Computed values

Crystal  Space group  Case  Method  Remark  Result  experimental value
WMoSe$_{2}$S$_{2}$  P3m1, trigonal  Bi atom occupying a S lattice site (site 2 of 4), 1 in 12  optB86b-vdW  doubtful  total spin magnetic moment of the cell 0.246 μ_B; maximum atom-resolved spin moment 0.051 μ_B  -
ordered WS$_{1.75}$Se$_{0.25}$  P3m1, trigonal  neutral S-on-Se antisite, 48-atom cell, from the pure elements  DFT-PBE  doubtful: it includes the strain energy of another functional's geometry  energy of formation -0.7 eV  -
3R-WS$_{2}$  -  2D slab, 2 layers  DFT (LDA)  doubtful  electron affinity χ 4.1 eV  -
zinc-blende GaP (110) surface  F-43m, cubic  7.7 Å film  DFT-PBE  -  electron affinity χ 4.1 eV  electron affinity = 3.45 eV (single crystal, (110) face, cleaved surface, approximate preliminary value, photoemission)
AlB2-type MgB$_{2}$  P6/mmm, hexagonal  neutral O at an interstitial site, 24-atom cell, B-rich  DFT-PBE  doubtful: it includes the strain energy of another functional's geometry  energy of formation -1.0 eV  -
Ge$_{2}$Si (100) surface  I-4m2, tetragonal  8.0 Å film, hydrogen-capped  revPBE  -  electron affinity χ 3.2 eV  -
PbGeSTe  R3m, rhombohedral  As atom occupying a Te lattice site, 14.3% As  DFT-r2SCAN  -  a 4.137 Å; lattice parameter c 22.12 Å; mean distance between the dopant and its 3 nearest neighbours 2.569 Å; volume change per atom -1.830 %  -
PbGeCSi  P3m1  Sb substituting for Ge, 11.1% Sb  DFT-PBEsol  -  a 3.818 Å; lattice parameter c 6.343 Å; mean distance between the dopant and its 3 nearest neighbours 2.542 Å; volume change per atom 1.775 %  -